Simulation summary

HSE06+D3(BJ) gives TiZrSnS6 (#8) (remark: doubtful: the cell and its end members may not have kept one structure) an enthalpy of mixing ΔH_mix from the C2/m end members TiSn2S6 and TiZr2S6 of 14.80 meV atom⁻¹.